We ran r2SCAN on HSE06 geometries on a pair made of oxygen-site nitrogen and zirconium-site aluminum in monoclinic ZrO₂ [P2₁/c] (charge -1, spin 1/2, on the O site with 3 Zr at a mean 2.09 Å, about C1 symmetry, nucleus: Zr with 6 O at 2.04 to 2.29 Å and 1 N at 2.20 Å, 2.2 Å from the atom with the most spin) (remark: this charge is never the stable one) and found that its CQ(⁹¹Zr) is -22.8 MHz and its spin density integrated over the atom's Voronoi cell is -0.002 electrons.